DFT results

1. ordered GaAs₀.₇₅P₀.₂₅ [P4̄3m], Si-for-P substitution (Si_P), 1 in 4: DFT (LDA) (remark: doubtful) substitution energy 1.4 eV